Calculated properties

| crystal | space group | case | method | remark | result |
|---|---|---|---|---|---|
| Ba$_2$Te$_2$SeS | P1 | under biaxial strain of +2.4% in the (001) plane | hybrid DFT (HSE06) | - | longest distance from Ba to its first shell of neighbours 3.652 Å; strain normal to the (001) plane -2.338 % |
| BaAl$_2$Se$_2$Te$_2$ | Cccm | uniaxial strain ε = -2% along [100] | DFT (r2SCAN) | - | longest distance from Ba to its first shell of neighbours 3.576 Å; mean transverse strain 0.571 % |
| Ba$_2$CaWO$_6$ (barium calcium tungsten oxide) | C2/m | uniaxial strain ε = -2% along [001] | DFT (r2SCAN) | - | longest distance from Ba to its first shell of neighbours 3.098 Å; mean transverse strain 0.610 % |
| Ba$_4$SSe$_3$ | Cmmm | - | DFT (r2SCAN) | - | longest distance from Ba to its first shell of neighbours 3.332 Å |
| BaO$_3$ | Aea2 | P = 5 GPa | DFT (r2SCAN) | - | longest distance from Ba to its first shell of neighbours 2.822 Å; change in volume -7.833 % |
| Ba$_3$As$_2$P$_4$N$_8$O$_6$ | P$\bar{1}$ | - | DFT (r2SCAN) | - | longest distance from Ba to its first shell of neighbours 3.168 Å |
| Ba$_2$HgO$_2$Br$_2$ | C2/m | uniaxial strain ε = +1.2% along [001] | DFT (r2SCAN) | - | longest distance from Ba to its first shell of neighbours 2.644 Å; mean transverse strain -0.309 % |
| Ba$_5$P$_4$ | Cmce | under biaxial strain of -1.5% in the (001) plane | DFT (r2SCAN) | - | longest distance from Ba to its first shell of neighbours 3.997 Å; strain normal to the (001) plane 0.890 % |
| Ba$_2$MgIn$_3$ | Cm | under biaxial strain of +0.75% in the (001) plane | DFT (r2SCAN) | doubtful: two programs disagree under PBEsol | longest distance from Ba to its first shell of neighbours 4.431 Å |